| compound | case | method | remark | energy change on moving the solute from a substitutional site in bulk TiSi2 to the most stable segregation site [eV] |
|---|---|---|---|---|
| S substituting for Si at the (131) twin boundary in C54 TiSi2 | one solute atom per 0.73 nm², with a the shortest axis and c the longest | DFT-PBEsol | not checked against measurements | -0.24 |